Calculated properties

PBEsol+D3(BJ) run on Mg₄Se₃S (space group Pm3̄m, No. 221) (remark: doubtful: it includes the strain energy of another functional's geometry) finished: energy of mixing from MgS and MgSe in the Fm-3m structure = 15.87 meV/atom
PET-OMAD-S+D3(BJ) (machine-learned potential) run on Mg₈Se₅S₃ (space group I4/mmm, No. 139) finished: energy of mixing from MgS and MgSe in the Fm-3m structure = 17.96 meV/atom